Computed values

We ran HSE06 + SOC on electrons in Pd2GeO6 (space group C2/m) and found that its Seebeck coefficient at 300 K (doping 1e+18 per cm³) is -502 μV/K, its Seebeck coefficient at 300 K (doping 1e+19 per cm³) is -307 μV/K, its Seebeck coefficient at 300 K (doping 1e+20 per cm³) is -132 μV/K and its Seebeck coefficient at 300 K (doping 1e+21 per cm³) is -63 μV/K.

We ran HSE06 + SOC on electrons in Mg3In2F8 (space group C2/m) and found that its Seebeck coefficient at 300 K (doping 1e+18 per cm³) is -578 μV/K, its Seebeck coefficient at 300 K (doping 1e+19 per cm³) is -381 μV/K, its Seebeck coefficient at 300 K (doping 1e+20 per cm³) is -194 μV/K and its Seebeck coefficient at 300 K (doping 1e+21 per cm³) is -57 μV/K.

When electrons in HfTiO4 (space group I41/a) is calculated with HSE06 + SOC, the Seebeck coefficient at 300 K (doping 1e+18 per cm³) is -739 μV/K, the Seebeck coefficient at 300 K (doping 1e+19 per cm³) is -541 μV/K, the Seebeck coefficient at 300 K (doping 1e+20 per cm³) is -342 μV/K and the Seebeck coefficient at 300 K (doping 1e+21 per cm³) is -145 μV/K.

We ran HSE06 + SOC on hole carriers in InSiTe (space group R-3m) and found that its Seebeck coefficient at 300 K (doping 1e+18 per cm³) is 372 μV/K, its Seebeck coefficient at 300 K (doping 1e+19 per cm³) is 187 μV/K and its Seebeck coefficient at 300 K (doping 1e+20 per cm³) is 60 μV/K.